First-principles data

Crystal & Symmetry & Case & Theory & Remark & Result \\
\hline
monoclinic Ga2O3 & - & Pt_i center, in the growth that favours it most, with chemical potentials relative to the elements of 0 eV for Pt & r²SCAN with HSE06 band edges & a lower state may be missing; not checked against measurements & E_form at the VBM (q = +2) 0.04 eV; E_form at the VBM (q = +1) 2.53 eV; E_form at the VBM (q = 0) 4.87 eV; formation energy (EF = Eg/2) 4.23 eV \\
diffusion of the interstitial N along the Σ3 (111)[1-10] symmetric tilt grain boundary in CsCl-type IrAl & - & - & PBEsol & not checked against measurements & migration barrier along [1-10] 0.72 eV; migration barrier along [11-2] 0.72 eV; lowest-direction migration energy relative to bulk 0.23 eV; migration barrier in the easiest direction minus the bulk's, plus the segregation energy -2.12 eV \\
the reaction Ir(EtCp)* + O* → Ir(cyclo[C(CHCH3)CHCHCHCH])* + OH* on Ir(111) & - & - & r²SCAN+rVV10//rev-vdW-DF2 & the same calculation in rev-vdW-DF2 missed its lab check & E_act vs. separately adsorbed reactants 1.27 eV \\
ordered Hf0.5Zr0.5O2 & Pc, #7 & H_i–F_O complex, polar orthorhombic phase, Hf and Zr in alternate (001) planes, charge -2, at a 3-fold site of O, C1 symmetry, local vibrational mode: the 2nd highest of 3 & RPBE at r²SCAN's lattice & - & harmonic mode frequency ω (96-site supercell, Brillouin zone sampled at one point) 1284 cm^-1 \\
gas-phase reaction Nb(OEt)5 → NbH(OEt)4 + MeCHO & - & - & ωB97M(2)//PBE0-D3(BJ) & not checked against measurements; the saddle lies below the separated products & ΔH^‡(298 K), single step 167.4 kJ mol⁻¹ \\
Si-O bond breaking by F⁻ in the water-solvated Si(CH3)2(OH)-OSi(OH)3 cluster model of a low-dielectric-constant organosilicate & - & 3 further explicit waters, etchant at 1 mol/L, direct path with no adduct & LC-ωPBE-D3(BJ)/SMD//B3LYP-D4 & this method missed its lab check; the change with temperature is unreliable; a lower path may exist & log10(k_Eyring/s⁻¹) per bond at 80 °C with 1 mol/L etchant -5.9 \\
amorphous In-Ga oxide (In:Ga = 1:1) & - & In atom (neighbours O at 2.09, 2.11, 2.16, 2.18 and 2.28 Å; H at 2.44 Å; nearest metal Ga at 3.14 Å; 2.11 Å from the defect) at an O vacancy holding two H (charge +1; as H2; the missing O was bonded to 1 In and 2 Ga; nearest metals Ga at 1.8 Å, In at 2.1 Å, Ga at 3.0 Å, Ga at 3.0 Å and Ga at 3.2 Å) & r2SCAN & a learned potential made the glass; it may ionize in a larger cell; this form is never the stable one in HSE06 & atomic s spin population ρs in the PAW sphere 0.038 electrons; spin-up minus spin-down p occupancy of the atom's PAW sphere 0.030 electrons; spin-up minus spin-down d occupation in the atom's PAW sphere 0.009 electrons \\
CH3N(CH2)CH3(ads) → CH3N(CH)CH3(ads) + H(ads) on Al-terminated Al3Ti(110) & - & - & rev-vdW-DF2 & - & r(C···H) of the scissile bond in the transition structure 1.76 Å; rigid-slab imaginary frequency at the first-order saddle point, given as a positive number 847 cm^-1; net adsorbate charge at the transition state from Bader analysis -1.69 e; ZPE difference between transition state and initial state -0.20 eV \\
SiC & P6_3mc, #186 & 4H polytype, in shear on (11-22) along [11-2-3], other stresses relaxed & RPBE & the same calculation in r2SCAN missed its lab check & ideal shear strength (first maximum of the true stress) 51.2 GPa \\
interstitial H near the interface of amorphous SiO2 on amorphous InGaZnO4 (model 2) & - & 0.9 Å into the amorphous SiO2 from interface 2, bonded to 1 O at charge +1, bonded to 1 Zn at charge -1 & TASK & one site in one model; its depth differs with its charge; the same calculation in HSE06 missed its lab check & Et − Ev (+1/-1), a-InGaZnO4 2.46 eV \\
In-Ga-Zn oxide (amorphous, 3:1:1 metal atomic ratio) & - & 10 O atoms (those within 4 Å of the defect) at interstitial H (charge -1; as H on metal; nearest metals In at 1.7 Å, In at 2.1 Å, In at 3.1 Å, In at 3.5 Å and Ga at 4.0 Å) & r2SCAN & not checked against measurements; a learned potential made the glass; usually not the lowest form at this charge; includes a lasting rearrangement of the glass; without the cell's charged background, about 0.2 eV higher per unit of positive charge & average defect-induced change in the initial-state O 1s binding energy of the same atoms -0.03 eV \\
beta-PbLi & - & averaged over orientations, single crystal with fully diffuse surfaces & RPBE + a Boltzmann size-effect model & not checked against measurements; its bulk resistivity comes from a calculation that missed its lab check; the phonons aren't converged; the lattice has imaginary phonons at 295 K in one or more functionals & ρ_film (5 nm, 295 K) 25.2 μΩ-cm; ρ_film (10 nm, 295 K) 19.9 μΩ-cm; ρ_film (20 nm, 295 K) 17.4 μΩ-cm; ρ_film (50 nm, 295 K) 16.1 μΩ-cm \\
wurtzite GaN & P6_3mc, #186 & Ge_Ga center, with the pure elements as reservoirs & r²SCAN with HSE06 band edges & not checked against measurements & formation energy (EF = Eg/2) 0.46 eV; thermodynamically stable charge state at EF = E_VBM + Eg/2 1 e \\
the gas-phase protolysis Mo(CH2CHCH2)Cp(CO)2 + CH3OH → Mo(CH2CHCH2)(CH3O)(CO)2 + CpH & - & - & ωB97X-D3(BJ) & - & R_Mo–C (reacting bond in reactant 1) 2.29 Å; Mayer bond order (MBO) of the reactive Mo–C bond in the first reactant 1.94; atomic charge of Mo in the first reactant from Hirshfeld population analysis 0.38 e; r(H-O) for the reacting bond of reactant 2 0.96 Å; Mayer bond order (MBO) of the reactive H–O bond in the second reactant 0.98 \\
WN & Pm-3m & Cu on W's site & r2SCAN & - & Bader charge on Cu 0.60 e; local magnetic moment on Cu 0.0 μB; relaxation volume ΔV_rel -1.5 Å^3; minimum Cu-N distance 2.08 Å \\
solid Er(iPr-guan)3 & - & molecular crystal, space group P-1, 2 formula units per primitive cell & rev-vdW-DF2 & - & ⟨Er–N⟩ 2.357 Å; shortest H···H contact between neighboring molecules 2.19 Å; closest intermolecular C···H contact 2.77 Å; shortest C···C contact between neighboring molecules 3.50 Å \\
mono-H-terminated Si(100)-(2×1) (one H bonded to each dimer atom) & - & etch step H2O2(g) → H2O (near the surface, with no covalent bond to it) + O (on the site's own Ge and its neighbour Si), with the surface's Ge-Si (the named bond) parted (the first reaction of H2O2 near the Ge-Si dimer bond of (*Si)2(*SiH)GeH; Ge in place of the reacting Si atom), 1.18 nm² cell & transition-state theory on ωB97M-V//r²SCAN+rVV10 with a CCSD(T) cluster correction & r2SCAN+rVV10 missed its lab check on barriers; another bond may react more easily & log10 of the reaction rate per free site (s⁻¹) from the gas at 1 Torr and 25 °C -12.9; log10 of the reaction rate per free site (s⁻¹) from the gas at 1 Torr and 250 °C -6.3; log10 of the reaction rate per free site (s⁻¹) from the gas at 1 Torr and 600 °C -2.6; log10(k/s⁻¹) from the adsorbed state at 25 °C -6.3; log10(k/s⁻¹) from the adsorbed state at 250 °C 1.5 \\
atomic Cl adsorbed on bare rutile SnO2(110) & - & coverage 0.78 per nm² & r²SCAN+rVV10 & - & shortest Cl_ads–Sn_surf bond distance 2.48 Å \\
Σ = 19 (532)[-111] symmetrical tilt GB in fcc Cu & - & - & r2SCAN & not checked against measurements & W_sep (work of separation) 2.75 J m⁻² \\
solid Sn(C10H22Se2)Cl4 (C10H22Se2 has SMILES CCCC[Se]CC[Se]CCCC) & - & molecular crystal, space group C2/c, 2 formula units per primitive cell & rev-vdW-DF2 & this method missed its lab check on differences between like compounds & vibrational zero-point energy of the vapour relative to the solid -3.7 kJ mol⁻¹ \\
B2H6(ads) on bare monoclinic-phase HfO2(-111) & - & coverage 0.76 per nm², reacted: 1 of its B on 1 O, 3 of its H on 1 Hf, 1 of its B on 1 Hf, rearranged, and in the adsorbate 1 B-H bond opened & rev-vdW-DF2//r²SCAN+rVV10 & not checked against measurements; other products may be lower & reactive chemisorption energy, gas-phase reference (negative = exothermic) -1.59 eV \\
α-PbO2 form of TiO2 co-doped on the Ti sublattice with 2 La and 1 W per 8 formula units & - & lowest arrangement found, stress-free & PBEsol & the same calculation in r2SCAN+rVV10 missed its lab check; the rutile cell is partly reconstructed; the α-PbO2-type cell is partly reconstructed; these methods wrongly put other TiO2 phases below rutile; the α-PbO2-type cell's phonons weren't tested & energy relative to rutile -210.6 meV per formula unit \\
coincidence interface of Al-terminated θ-CuAl2(001) with two sheets of graphene & - & matched at 3:20 surface cells, rotated by 15°, graphene strained by 3.5% and -0.4% & rev-vdW-DF2 & the same calculation in r2SCAN missed its lab check; an idealized interface; the partner is strained, as a thick film wouldn't be; a lower structure may exist & Wad 0.34 J m⁻² \\
HF-mediated hydrolytic cleavage of the Si–F bond of Si(OH)F2-F in water & - & 3 further explicit waters, etchant at 1 mol/L, associative path & B3LYP-D4/C-PCM & this method missed its lab check & ΔG(lower → upper point) at T = 25 °C using the barrier-determining pair from ωB97M-V 48.0 kJ mol⁻¹ \\
pristine TiN(100) & - & reaction [C4H9S]* + Ru(tmm)(CO)3 → [C4H9S]Ru(tmm)(CO)2* + CO (Ru(tmm)(CO)3 = tricarbonyl(trimethylenemethane)ruthenium) at a full inhibitor layer of butanethiol (bound by BuSH → C4H9S* + ½ H2; 5.6 per nm²), 1.78 nm² cell & rev-vdW-DF2//r²SCAN+rVV10 & not checked against measurements; from a constrained structure, not a true saddle; the reference layer relaxed to a lower form & transition-state energy relative to the separated reactants 5.08 eV \\
overlayer of C atoms on β-Mo2N(001) (mixed Mo/N termination) & - & 1.08 nm² cell & r²SCAN+rVV10//rev-vdW-DF2 & not checked against measurements & average formation energy per adsorbate with respect to CH4 and H2 gases, 0.9 adsorbates/nm² 0.73 eV; average formation energy per adsorbate with respect to CH4 and H2 gases, 3.7 adsorbates/nm² 0.82 eV; average formation energy per adsorbate with respect to CH4 and H2 gases, 5.6 adsorbates/nm² 1.00 eV \\
amorphous In-Zn mixed oxide with a molar In-to-Zn ratio of 2:1 & - & In atom (bonded to 6 O; 3.87 Å from the defect) at an O vacancy holding one H (charge -1; as H on metal; the missing O was bonded to 3 In and 1 Zn; nearest metals Zn at 1.8 Å, In at 1.8 Å, In at 2.2 Å, Zn at 2.9 Å and In at 3.2 Å) & r2SCAN & such values missed their lab check, which had only other elements; a learned potential made the glass; it may ionize in a larger cell; metals trap two of the electrons, and in HSE06 such forms are almost never as stable as charge +1 & QCC C_Q for In-115 230 MHz; ηQ 0.62 \\
amorphous In-Zn mixed oxide with a molar In-to-Zn ratio of 1:1 & - & O atom (bonded to 2 In and 1 Zn; 3.76 Å from the defect) at an O vacancy holding two H (charge +2; as one H on metal and a hydroxyl; the missing O was bonded to 4 In; nearest metals In at 1.9 Å, In at 2.2 Å, In at 2.3 Å, In at 2.3 Å and Zn at 3.5 Å) & HSE06 on r²SCAN geometries & such values missed their lab check; a learned potential made the glass & electric quadrupole coupling constant C_Q of the O-17 nucleus -3.26 MHz \\
polar o-phase (Pca21) ZrO2 (111) layer between two grounded Ni (111) contacts & - & 6 cation planes thick, fcc Ni strained to fit the film, abrupt single-domain model, polarization counted from cubic fluorite & PBEsol with a finer k-mesh on r²SCAN+rVV10 geometries & the same calculation in r2SCAN+rVV10 missed its lab check; includes any change in the interface's bonding & ferroelectric modulation of the electron barrier height (polarisation away from minus towards the electrode) -0.05 eV \\
gas-phase dissociative ionization e⁻ + InMe2(OSiMe3) → InMe(OSiMe3)⁺ + CH3 + 2 e⁻ & - & - & r²SCAN-D4//ωB97X-D3(BJ) & not checked against measurements & 0 K thermochemical limit for the reaction 8.80 eV \\
isolated system of one neutral palladium atom and one neutral xenon atom & - & lowest electronic state found, the interaction energy over the bare nuclei's repulsion & scalar-relativistic r²SCAN & not checked against measurements & screening function at an interatomic distance of 0.35 Å 0.0898; screening function at an interatomic distance of 0.4 Å 0.0713; screening function at an interatomic distance of 0.45 Å 0.0581; screening function at an interatomic distance of 0.5 Å 0.0480; screening function at an interatomic distance of 0.6 Å 0.0327; screening function at an interatomic distance of 0.7 Å 0.0221 \\
the gas-phase protolysis AlF3 + CH3CH(CH3)OH → Al(CH3CH(CH3)O)F2 + HF & - & - & collision-limit rate theory on r²SCAN-D4//ωB97X-D3(BJ) & the same calculation in ωB97M-V missed its lab check on rates; no saddle was found, and the real rate may be far lower; the pair may be trapped as a complex & log10 k∞ at 100 °C (upper limit, k∞ in cm³ molecule⁻¹ s⁻¹) -15.9; log10 k∞ at 200 °C (upper limit, k∞ in cm³ molecule⁻¹ s⁻¹) -14.8; log10 k∞ at 300 °C (upper limit, k∞ in cm³ molecule⁻¹ s⁻¹) -14.1; log10 k∞ at 400 °C (upper limit, k∞ in cm³ molecule⁻¹ s⁻¹) -13.5 \\